We ran DFT (LDA) on the V_Ti (q = 0) defect (6-fold site) in hexagonal SnTi4N2O [P-6m2, hexagonal] (32-atom supercell) and found that its DOS near EF (about ±0.4 eV) is 0.533 states/eV per atom.
When P substituting for O in BaWO4 [C2/c] (1 in 16) is calculated with DFT-HSE06, the calculated largest Eg near the Fermi energy is 1.854 eV, the calculated highest occupied to lowest unoccupied eigenvalue gap is 1.433 eV, the net magnetic moment of the simulation cell (spin only) is 1 Bohr magnetons and the largest local spin magnetic moment μ_spin is 0.412 Bohr magnetons.
When the cubic Fr2Se (110) surface [Fm-3m, cubic] (t_film = 14.9 Å) is calculated with DFT-PBEsol, the calculated E_gap is 1.16 eV.
We ran DFT-PBEsol on hexagonal CuNiSr2P2 [P-6m2, hexagonal] and found that its calculated E_gap is 0.00 eV.